Computed values

| formula | space group | method | result |
|---|---|---|---|
| Na$_{3}$H$_{2}$At | I4/mmm, No. 139 | MS-PBEl | E$_{f}$ -0.6 eV atom⁻¹ |
| ScGa$_{2}$AlN$_{4}$ | P2/m, No. 10 | PET-OMAD-S (machine-learned potential) | bulk modulus B$_{0}$ 215 GPa |